Q: What does DFT (PBE) give for In3Ga3Sb5P (P31m) (remark: doubtful: it includes the strain energy of another functional's geometry)?
A: The mixing enthalpy with respect to P3m1 InGaSb2 and P3m1 InGaP2 is -2.102 meV/atom.